First-principles data

According to DFT (PBEsol), LuCo2GeSi (space group I4mm) has a density of states within about 0.2 eV of the Fermi level of 0.576 states/eV per atom.
At the DFT (PBEsol) level, Sb2S2Te (space group I4/mmm) (at 8 GPa) shows a lattice constant a of 4.319 Å, a lattice constant c of 11.86 Å, a density of 6.530 g/cm³, a mean distance to the nearest neighbour of 2.753 Å, a shortest distance from Sb to its first shell of neighbours of 2.585 Å and a longest distance from Sb to its first shell of neighbours of 2.585 Å.
According to SCAN, BaAl2ZrO6 (space group P4/mmm) has a mean electron mass of 0.65 m_e.
According to DFT (PBEsol), Li2PbSnTe4 (space group I-4) (remark: doubtful: the gap is so narrow that the bands may be inverted) has a hole mass (harmonic mean over directions) of 0.671 m_e.
Measurements on unstrained CuBr (γ, F-43m) find a band gap of 3.08 eV (0 K, direct). At the WC level, zinc-blende CuBr (uniaxial strain ε = -1% along [111]) shows a theoretical smallest direct gap of 0.413 eV.
According to DFT (PBEsol), NaPF6 (space group R-3) (remark: doubtful) has a lowest optical phonon at the zone centre (negative if imaginary) of 66.14 cm⁻¹.
According to DFT (PBE), Hf2Ti3SiCN3 (space group Imm2) (pressure: 6 GPa) has a theoretical band gap of 0.00 eV.
According to DFT (PBE), ScGaAl2N4 (space group Pm) ((010) biaxial strain, ε = +3%) (remark: doubtful) has a hole mass (harmonic mean over directions) of 1.319 m_e.